We ran hybrid DFT (HSE06) on O-deficient site (V_O) with added N close to the a-HfO2/a-SiO2 interface (5.5 angstroms inside the HfO2 (amorphous) from interface 1) (remark: one site in one model; this method missed its lab check) and found that its E(0/-1) − EV, with EV of amorphous HfO2 is 2.37 eV.